{"formula": "niobium zirconium nitride (NbZrN2)", "sg": "P-6m2, hexagonal", "case": "point defect O_N, substituted fraction x = 1/18", "xc": "r²SCAN", "substitutional energy [eV]": -1.4}
{"formula": "β-Si3N4", "sg": "P63/m", "case": "Al substituting for Si, 1 in 12", "xc": "GGA-PBEsol", "remark": "doubtful: it includes the strain energy of another functional's geometry", "substitutional energy [eV]": 1.5}
{"formula": "tungsten molybdenum sulfide (W3MoS8)", "sg": "Imm2, orthorhombic", "case": "point defect Sb_Mo, substituted fraction x = 1/4", "xc": "r²SCAN+rVV10", "remark": "doubtful: it includes the strain energy of another functional's geometry", "substitutional energy [eV]": 5.7}
{"formula": "KLiTe", "sg": "P4/nmm", "case": "I substituting for Te, under -1% of biaxial strain in the (001) plane, 1 in 8", "xc": "MACE-MPA-0+D3(BJ) (machine-learned potential)", "substitutional energy [eV]": -0.1}
{"formula": "Co3NiSi4", "sg": "R3", "case": "Au substituting for Ni, 1 in 4", "xc": "MACE-MPA-0 (machine-learned potential)", "substitutional energy [eV]": 2.8}
{"formula": "Zr3Ag", "sg": "P4/mmm", "case": "Pd substituting for Ag, under -1% of biaxial strain in the (001) plane, 1 in 8", "xc": "GGA-PBEsol", "substitutional energy [eV]": -0.8}
{"formula": "Se", "sg": "P3121", "case": "Sb substituting for Se, 1 in 27", "xc": "PET-OMAD-S+D3(BJ) (machine-learned potential)", "substitutional energy [eV]": 0.0}
{"formula": "SnSi2Ge3", "sg": "P3m1, trigonal", "case": "substitutional vanadium impurity at the Sn site, substituted fraction x = 1/4", "xc": "PET-OMat-S (machine-learned potential)", "substitutional energy [eV]": 1.8}